Calculated properties

amorphous indium zinc oxide with an atomic In:Zn ratio of 1:2, O atom (bonded to 2 In and 3 Zn; 2.90 Å from the defect) at an O vacancy (charge 0; the missing O was bonded to 1 In and 3 Zn; nearest metals Zn at 1.5 Å, Zn at 1.7 Å, Zn at 1.8 Å, In at 2.8 Å and In at 2.9 Å) | LAK on r2SCAN geometries (remark: such values missed their lab check; a learned potential made the glass) | ¹⁷O quadrupole coupling constant (C_Q): 1.68 MHz
BaZrO3 (perovskite, 8 f.u.) with 1 Sc-for-Zr and 1 Nb-for-Zr substitutions, stress-free C2/m structure, most stable ordering found, pseudocubic frame with a ≤ b ≤ c | DFT-LDA (remark: the same calculation in PBEsol on the r2SCAN+rVV10 structure missed its lab check) | electronic dielectric constant along a: 5.00 | high-frequency relative permittivity ε∞ in the b direction: 5.04 | ε^∞_cc: 5.04
bare rutile GeO2(110), ordered monolayer of the alcohol C10H5F17O (R-OH → RO* + H*, R = 1H,1H,2H,2H-perfluorodecyl, H* on a surface anion) | r2SCAN+rVV10 on rev-vdW-DF2 geometries (remark: not checked against measurements; sensitive to the slab's thickness; a small difference, which magnifies errors) | energy change per molecule added on taking the packing density from 2.24 to 2.80 per nm² (negative if energy is released): -2.5 eV
adsorbed SiHCl3 → adsorbed SiHCl2 + adsorbed Cl on Co/Si-terminated CoSi(100) bearing 3.2 Me-amd ligands per nm², 1.56 nm² cell, Me-amd: N,N'-dimethylacetamidinate | rev-vdW-DF2 (remark: this method missed its lab check on clean surfaces' barriers; the layer rearranges into a lower form than its reference; the layer has a lower arrangement that the search missed; the barrier may be too low, as DFT didn't follow the whole path) | activation energy of the reverse reaction from the separately adsorbed products: 1.12 eV